Calculated properties

## GeSi$_3$ (P3m1)
DFT-PBE results
enthalpy of formation: 0.03 eV per atom